At the ωB97M-V/SMD//B3LYP-D4 with no outer waters level, the aqueous species Ni(C2H7NO)2(H2O)2²⁺ (octahedral, triplet, ligand bound by 2 alcohol OH and 2 amine N, protonated at coordinated alcohol O ×2; ligand, in any protonation state: ethanolamine) shows a Wiberg bond index (WBI) for Ni–N(amine) of 0.24, a lowest Wiberg bond order from Ni to the ligand's alcohol OH of 0.14, a highest Wiberg bond order from Ni to the ligand's alcohol OH of 0.15 and a Ni–O(H2O) WBI of 0.15.